DFT results

HSE run on Ni5Cu in P-6m2, +1.5% biaxial strain in the (0001) plane finished: near-Fermi-level density of states (DOS, window half-width ≈ 0.2 eV) = 0.303 states/eV per atom, degree of spin polarisation around EF = -24.90 %, maximum spin magnetic moment on a single atom = 1.059 μ_B
HSE run on Co3 Ni2 in #123 finished: near-Fermi-level density of states (DOS, window half-width ≈ 0.2 eV) = 0.477 states/eV per atom, degree of spin polarisation around EF = -54.81 %, maximum spin magnetic moment on a single atom = 2.145 μ_B
LDA run on Cu3 Rh1 in #139, under +3.6% shear between [100] and [001] finished: near-Fermi-level density of states (DOS, window half-width ≈ 0.2 eV) = 0.697 states/eV per atom, ⟨vF⟩ = 2.182 10⁵ m/s
MGGAC run on Co2 Ge2 Y1 in #139 finished: near-Fermi-level density of states (DOS, window half-width ≈ 0.2 eV) = 0.420 states/eV per atom
GGA-PBEsol run on Fe1 N1 Ti2 in #166 finished: near-Fermi-level density of states (DOS, window half-width ≈ 0.2 eV) = 0.558 states/eV per atom, ⟨vF⟩ = 2.750 10⁵ m/s, degree of spin polarisation around EF = 9.45 %, G_Hill = 77.51 GPa, isotropic Young's modulus in the Voigt–Reuss–Hill (VRH) scheme = 204.7 GPa, second-order elastic constant C11 = 393.9 GPa
HSE run on Ta2Al3 in I4/mmm finished: near-Fermi-level density of states (DOS, window half-width ≈ 0.2 eV) = 0.581 states/eV per atom
r2SCAN+rVV10 run on Au3 Mg4 Pb1 in #166 finished: near-Fermi-level density of states (DOS, window half-width ≈ 0.2 eV) = 0.306 states/eV per atom
GGA-PBEsol run on Ag1 Cu1 Nb1 W1 in #25 finished: near-Fermi-level density of states (DOS, window half-width ≈ 0.2 eV) = 0.708 states/eV per atom, ⟨vF⟩ = 4.167 10⁵ m/s
vdW-DF-cx run on Mn5In2Al in I4/mmm finished: near-Fermi-level density of states (DOS, window half-width ≈ 0.2 eV) = 0.849 states/eV per atom, degree of spin polarisation around EF = -1.21 %, maximum spin magnetic moment on a single atom = 2.234 μ_B
TPSS run on Cl6 Cu1 Ni1 in #148 finished: near-Fermi-level density of states (DOS, window half-width ≈ 0.2 eV) = 1.002 states/eV per atom
BEEF-vdW run on Ga2 Mg1 Te4 in #97, at a pressure of 6 GPa finished: near-Fermi-level density of states (DOS, window half-width ≈ 0.2 eV) = 0.112 states/eV per atom
r²SCAN run on Ga3 La1 Mg4 in #123 finished: near-Fermi-level density of states (DOS, window half-width ≈ 0.2 eV) = 0.351 states/eV per atom, G_Hill = 39.40 GPa, isotropic Young's modulus in the Voigt–Reuss–Hill (VRH) scheme = 95.18 GPa, second-order elastic constant C11 = 101.7 GPa, second-order elastic constant C12 = 31.55 GPa, second-order elastic constant C13 = 29.19 GPa
vdW-DF2 run on Co3 Ru1 in #123, at the lattice parameters of MnCo3 finished: near-Fermi-level density of states (DOS, window half-width ≈ 0.2 eV) = 1.675 states/eV per atom, degree of spin polarisation around EF = -42.14 %, maximum spin magnetic moment on a single atom = 1.697 μ_B
OFR2 run on Si in #223 (remark: doubtful: the k-mesh, or the interpolation on it, may be too coarse) finished: near-Fermi-level density of states (DOS, window half-width ≈ 0.2 eV) = 0.471 states/eV per atom
rMS-RPBEl run on Au1 In2 Ni2 in #107 finished: near-Fermi-level density of states (DOS, window half-width ≈ 0.2 eV) = 0.899 states/eV per atom
r²SCAN run on Ga1 Ni8 in #139 finished: near-Fermi-level density of states (DOS, window half-width ≈ 0.2 eV) = 1.007 states/eV per atom, degree of spin polarisation around EF = -62.78 %, G_Hill = 94.54 GPa, isotropic Young's modulus in the Voigt–Reuss–Hill (VRH) scheme = 246.5 GPa, second-order elastic constant C11 = 366.6 GPa, second-order elastic constant C12 = 92.14 GPa